ZrAg4 [I4/m], (110) surface, 4.6 Å film
functional: MACE-MPA-0 (machine-learned potential)
surface energy γ: 0.91 J m⁻²